Crystal, Symmetry, Theory, Formation energy [eV/atom]
monoclinic MoGa₂Si, C2/c, r²SCAN, -0.18
Cu5SeS4, C2/m, r²SCAN+rVV10, -0.26
rhombohedral La₅YGe₄, R-3, r²SCAN, -0.88
triclinic La₂CuCrO₆, P-1, r²SCAN+U, -2.73